Calculated properties

- amorphous AsSbTeS (atomic ratio As:Sb:Te:S = 16:13:11.4:59.6): a learned potential (remark: the network and its density may be an artifact of the potential) average CN 2.328